r2SCAN predicts that PdCoTi (space group C2/m) has a net spin moment of 0.00 μ_B/atom.

r2SCAN+rVV10 gives BaZr2Bi2 (space group I4/mmm) a net spin moment of 0.00 μ_B/atom.

r2SCAN gives PuGeON (space group Pmmn) a net spin moment of 1.25 μ_B/atom.

r2SCAN+U gives Sr2CoCO3F5 (space group P21/c) a net spin moment of 0.00 μ_B/atom.

r2SCAN predicts that TiRhPtSn (space group I-4m2) has a net spin moment of 0.22 μ_B/atom.

r2SCAN gives GaEuRb2Si4O12 (space group C2/c) a net spin moment of 0.30 μ_B/atom.

r2SCAN gives AlScY (space group I4mm) a net spin moment of 0.00 μ_B/atom.

r2SCAN+U predicts that USrLi2Cl8 (space group Cmmm) has a net spin moment of 0.17 μ_B/atom.

r2SCAN gives Ba4Ag6F19 (space group I23) a net spin moment of 0.17 μ_B/atom.

r2SCAN+rVV10 gives Rb8O2Cl3 (space group C2/m) a net spin moment of 0.07 μ_B/atom.

r2SCAN predicts that In3Ba4Ge (space group Pmm2) has a net spin moment of 0.00 μ_B/atom.

r2SCAN+rVV10 predicts that ULaKS4 (space group Imma) has a net spin moment of 0.00 μ_B/atom.

r2SCAN predicts that CrNi2Se4 (space group P-1) has a net spin moment of 0.00 μ_B/atom.

r2SCAN+rVV10 gives GdNa2KBr6 (space group R3) a net spin moment of 0.70 μ_B/atom.

r2SCAN+rVV10 predicts that EuRbSiS4 (space group P212121) has a net spin moment of 0.86 μ_B/atom.

r2SCAN+rVV10 gives La4Sb2O (space group P21/m) a net spin moment of 0.00 μ_B/atom.

r2SCAN predicts that Mn4WV (space group F-43m) has a net spin moment of 0.18 μ_B/atom.

r2SCAN+U gives RaCr2P4O14 (space group P-1) a net spin moment of 0.00 μ_B/atom.

r2SCAN+rVV10 predicts that RuKCl6 (space group R-3) has a net spin moment of 0.00 μ_B/atom.

r2SCAN gives FeSbAs (space group P21/c) a net spin moment of 0.00 μ_B/atom.